Simulation summary

GGA-PBEsol run on δ-MgB2H8, -1% equibiaxial strain in (100) finished: strain energy = 0.159 meV atom⁻¹, average of the two in-plane principal stresses (tension taken as positive) = -0.301 GPa
WC run on ordered PbTi0.5Zr0.5O3 in Fm-3m finished: theoretical energy band gap = 2.34 eV
PBE+D3 run on ordered InP0.5Sb0.5 in R3m, fixed In2PAs cell finished: electronic DOS in a window of about ±0.2 eV centered on the Fermi energy = 0.033 states/eV per atom
revPBE+D3(BJ) run on SrAuSi3 (strontium gold silicide) in I4mm finished: theoretical energy band gap = 0.00 eV; vs expt.: band gap = 0 eV (BaNiSn3 type, a metal, no gap)
GGA-PBE run on ordered Cu2Sn0.5Si0.5O4 in F-43m finished: D_calc = 5.783 g/cm^3, average nearest-neighbour interatomic distance = 1.903 Å, a = 8.469 Å, average nearest-neighbor distance at the 6-coordinate Cu site = 2.119 Å
RPBE run on SbAlPAs in Pmm2 finished: theoretical energy band gap = 0.00 eV
revPBE run on BiSb3Se6, sheet finished: theoretical energy band gap = 1.23 eV
GGA-PBEsol run on ordered Ge0.25Si0.75O2 in P-4, ε = +3% along [100], all other strain components zero finished: electron effective mass = 0.60 mₑ
GGA-PBEsol run on ordered ZnS0.5Se0.5 in P3m1, under uniaxial strain of +0.5% in the [0001] direction finished: mean ε_trans = -0.126 %
GGA-PBE run on ordered CdS0.5Se0.5 in Pm, under uniaxial strain of -0.5% in the [100] direction finished: electron effective mass = 0.09 mₑ
Stillinger-Weber (force field) run on Zn3SSeTe in P3m1 finished: B_0 = 91 GPa
PBE+rVV10L run on TiSnS4 in P3m1 finished: electron effective mass = 0.76 mₑ
GGA-PBEsol run on CuZr in R-3m finished: formation energy per atom = 0.19 eV per atom
GGA-PBE run on Ta3Mo intermetallic in P4/mmm, -2.25% biaxial strain parallel to (001), zero out-of-plane strain finished: electronic DOS in a window of about ±0.2 eV centered on the Fermi energy = 1.034 states/eV per atom
WC run on ScInGaBN4 in P2/m finished: cell volume per atom = 12.9 Å³/atom
GGA-PBEsol run on RbAu (rubidium auride) in Pm-3m, -3% equibiaxial strain in (001) finished: theoretical energy band gap = 0.00 eV